Computed values

PBEsol on r2SCAN+rVV10 geometries run on isolated slab with 8 metal-atom layers built from bulk P21/c ZrO2 in the (110) orientation, 39 Å² surface cell, 4 H2O added to each of the top and bottom faces (remark: the same calculation in r2SCAN+rVV10 missed its lab check) finished: surface energy per unit area (mean of both faces, relative to the crystal and free H2O at 0 K) = -0.69 J m-2, mean H2O uptake energy per molecule, relative to the adsorbate-free film (negative if downhill) = -1.238 eV
r2SCAN+rVV10 run on isolated slab with 3 metal-atom layers built from bulk P21/c HfO2 in the (111) orientation, in-plane lattice: relaxed, reference area: as cut, surfaces: bare (remark: not checked against measurements) finished: surface energy per unit area (mean of both faces) = 1.60 J m-2, ΔE_tot w.r.t. the bulk P21/c phase = 807.4 meV per cation, abs(E_vac(top face) − E_vac(bottom face)) = 0.00 eV
r2SCAN+rVV10 run on vacuum-separated Hf0.5Zr0.5O2 (001) slab containing 4 cation planes and constructed from the non-centrosymmetric orthorhombic structure (space group Pca2_1), polarization along the c axis, alternating Hf/Zr layers, OH⁻ added to the positive side and H⁺ to the negative side, 1 of each per 26 Å² surface cell (remark: not checked against measurements) finished: surface energy per unit area (mean of both faces, relative to the crystal and free H2O at 0 K) = 1.46 J m-2, relative energy (references: bulk monoclinic P21/c and free H2O, 0 K) = 640.1 meV per cation, relative energy of the parent bulk polymorph, referenced to bulk monoclinic P21/c = 39.3 meV per cation